Simulation summary

According to r²SCAN with HSE06 band edges, a H-on-O substitution in bromellite (BeO) (remark: the carriers may be the host's own; such peaks were too low in GaN; this method missed its lab check on levels) has an emission peak energy for radiative hole capture in charge state -1 of 4.25 eV.
At the r²SCAN with HSE06 band edges level, a N-on-O substitution in baddeleyite-type HfO2 (at the 4e position, surrounded by 3 hafnium and 1 oxygen atoms averaging 2.19 Å away) (remark: such peaks were too low in GaN; this method missed its lab check on levels) shows a photoluminescence peak energy for radiative recombination of a conduction-band electron with the defect in charge state 0 of 2.54 eV.